First-principles data

Sr2PbO4 (P21/m); AM05 (remark: doubtful); orientationally averaged effective hole mass (harmonic average): 2.882 m₀